crystal & symmetry & system & method & remark & result \\
\hline
Sc-Cu-Al compound ScCu$_9$Al$_2$ & C2/m & neutral Al on the Cu site (7-fold site), 36 atoms per supercell & DFT-r2SCAN & - & mean outward displacement of first-shell atoms from the defect site 0.003 angstrom; largest displacement of a host atom 0.112 angstrom \\
titanium platinum germanide Ti$_2$Pt$_9$Ge & P4/mmm & neutral missing Pt atom (site 3 of 4), 24 atoms per supercell & DFT-r2SCAN & - & mean outward displacement of first-shell atoms from the defect site -0.040 angstrom; largest displacement of a host atom 0.077 angstrom \\
Ni-Al compound Ni$_8$Al & I4/mmm & neutral missing Ni atom (next to 1 Al and 11 Ni), 27 atoms per supercell & DFT-r2SCAN & - & mean outward displacement of first-shell atoms from the defect site -0.017 angstrom; largest displacement of a host atom 0.059 angstrom \\
Ca-In-Ga compound Ca$_5$InGa$_2$ & Fmmm & neutral Ca on the Ga site, 32 atoms per supercell & DFT-r2SCAN & doubtful: the result may have an error that comes from the set-up or the analysis & mean outward displacement of first-shell atoms from the defect site -0.106 angstrom \\
Ga$_2$NAs & R3m & neutral missing N atom, 28 atoms per supercell & DFT-r2SCAN & - & mean outward displacement of first-shell atoms from the defect site -0.239 angstrom; largest displacement of a host atom 1.620 angstrom \\
lanthanum yttrium telluride LaY$_3$Te$_4$ & Cmmm & neutral missing La atom, 32 atoms per supercell & DFT-r2SCAN & - & mean outward displacement of first-shell atoms from the defect site -0.114 angstrom; largest displacement of a host atom 0.117 angstrom \\
Cs3PdH5 & P4/mbm & neutral Cs vacancy (10-fold site), 36-atom cell & DFT-r2SCAN & - & mean outward displacement of first-shell atoms from the defect site 0.312 angstrom; largest displacement of a host atom 0.382 angstrom \\
ordered Ge$_{1.25}$Si$_{1.75}$C & P1 & neutral missing Ge atom (site 1 of 5), 32 atoms per supercell & DFT-r2SCAN & doubtful: a label or description may not fit the structure that was computed & mean outward displacement of first-shell atoms from the defect site -0.643 angstrom \\
Sr2Pt3AgAl4 & P-4m2 & neutral Al vacancy (site 2 of 3), 30-atom cell & DFT-r2SCAN & - & mean outward displacement of first-shell atoms from the defect site 0.090 angstrom; largest displacement of a host atom 0.136 angstrom \\
Si5C3 & P3m1 & neutral C vacancy (site 2 of 3), 32-atom cell & DFT-r2SCAN & - & mean outward displacement of first-shell atoms from the defect site -0.275 angstrom; largest displacement of a host atom 1.204 angstrom \\
AgAlGeS$_4$ & I$\bar{4}$ & neutral missing Al atom, 35 atoms per supercell & DFT-r2SCAN & - & mean outward displacement of first-shell atoms from the defect site -0.159 angstrom; largest displacement of a host atom 0.209 angstrom \\
LaIr$_2$GeSi & I4mm & neutral Ir on the Si site, 25 atoms per supercell & DFT-r2SCAN & - & mean outward displacement of first-shell atoms from the defect site 0.041 angstrom; largest displacement of a host atom 0.099 angstrom \\
Mg-Hf-Ni compound Mg$_3$HfNi$_8$ & Cm & neutral missing Ni atom (site 2 of 4), 36 atoms per supercell & DFT-r2SCAN & - & mean outward displacement of first-shell atoms from the defect site -0.009 angstrom; largest displacement of a host atom 0.032 angstrom \\
Sc-Zn-Sn compound ScZnSn & Pnma & neutral missing Zn atom, 24 atoms per supercell & DFT-r2SCAN & - & mean outward displacement of first-shell atoms from the defect site -0.036 angstrom; largest displacement of a host atom 0.214 angstrom \\
ordered In$_{0.2}$Al$_{0.8}$As$_{0.2}$Sb$_{0.8}$ & R3m & neutral missing Sb atom (site 2 of 4), 70 atoms per supercell & DFT-r2SCAN & - & mean outward displacement of first-shell atoms from the defect site -0.728 angstrom; largest displacement of a host atom 3.075 angstrom \\
Mg-Cu-Sn compound MgCu$_9$Sn$_2$ & C2/m & neutral Cu on the Sn site, 36 atoms per supercell & DFT-r2SCAN & - & mean outward displacement of first-shell atoms from the defect site -0.078 angstrom; largest displacement of a host atom 0.326 angstrom \\
ScZr4N & P-1 & neutral N vacancy, 36-atom cell & DFT-r2SCAN & - & mean outward displacement of first-shell atoms from the defect site 0.049 angstrom; largest displacement of a host atom 0.079 angstrom \\
barium aluminum silicide BaAl$_2$Si$_2$ & I4/mmm & neutral missing Si atom, 25 atoms per supercell & DFT-PBEsol & - & mean outward displacement of first-shell atoms from the defect site -0.090 angstrom; largest displacement of a host atom 0.091 angstrom \\
Ca-Mn-Pd compound Ca$_2$MnPd$_9$ & P4/mmm & neutral missing Pd atom (site 3 of 4), 24 atoms per supercell & DFT-r2SCAN & - & mean outward displacement of first-shell atoms from the defect site 0.009 angstrom; largest displacement of a host atom 0.027 angstrom \\
iridium silicide Ir$_3$Si$_7$ & Im$\bar{3}$m & neutral missing Si atom (next to 3 Ir and 1 Si), 40 atoms per supercell & DFT-r2SCAN & - & mean outward displacement of first-shell atoms from the defect site 0.189 angstrom; largest displacement of a host atom 0.415 angstrom \\
Sc-Fe-Ga compound ScFe$_5$Ga$_7$ & Imm2 & neutral Fe on the Ga site (next to 5 Fe, 5 Ga and 2 Sc), 26 atoms per supercell & DFT-r2SCAN & - & mean outward displacement of first-shell atoms from the defect site -0.047 angstrom; largest displacement of a host atom 0.224 angstrom \\
eta2-AlCu & C2/m & neutral missing Al atom (next to 6 Al and 6 Cu), 30 atoms per supercell & DFT-r2SCAN & - & mean outward displacement of first-shell atoms from the defect site -0.050 angstrom; largest displacement of a host atom 0.132 angstrom \\
Ta-Mn-Ga compound TaMnGa$_2$ & P4/mmm & neutral Ga on the Ta site, 32 atoms per supercell & DFT-r2SCAN & - & mean outward displacement of first-shell atoms from the defect site -0.043 angstrom; largest displacement of a host atom 0.172 angstrom \\
Li2CoSnS4 & Pc & neutral S vacancy (site 1 of 4), 32-atom cell & DFT-HSE06 & - & mean outward displacement of first-shell atoms from the defect site 0.020 angstrom; largest displacement of a host atom 0.509 angstrom \\